Simulation summary

[PET-OMAD-S (machine-learned potential)] trigonal InAl2N2As in P3m1: K_0 = 111 GPa
[Stillinger-Weber (force field)] orthorhombic Hg3ZnS4 in Amm2, at the lattice parameters of Hg3ZnSe4: K_0 = 50 GPa
[r2SCAN] cubic Nb4CuTe8 in F-43m, at the lattice parameters of V4CuTe8: K_0 = 77 GPa
[PBEsol] Sr2SnS3 in C2/c: K_0 = 51 GPa
[PBEsol] tetragonal TaAg3 in I4/mmm, at the lattice parameters of TaPd3: K_0 = 272 GPa
[r2SCAN] orthorhombic SrIn in Cmcm: K_0 = 29 GPa
[MACE-MPA-0 (machine-learned potential)] Ni2Ag3Cu2 in C2/m: K_0 = 112 GPa
[HSE06] Sc4ZrCd5 in P4/mmm: K_0 = 76 GPa
[PBEsol] rock-salt HfN in Fm-3m: K_0 = 292 GPa [lab value: bulk modulus = 306 GPa (rock salt, from single-crystal elastic constants)]
[PBEsol] hexagonal Ti4C2TeSe in P-6m2, at the lattice parameters of Zr4C2TeSe: K_0 = 53 GPa
[PBEsol] YTlSeTe in P-6m2: K_0 = 40 GPa
[Stillinger-Weber (force field)] rhombohedral CdHgSSe in R3m: K_0 = 59 GPa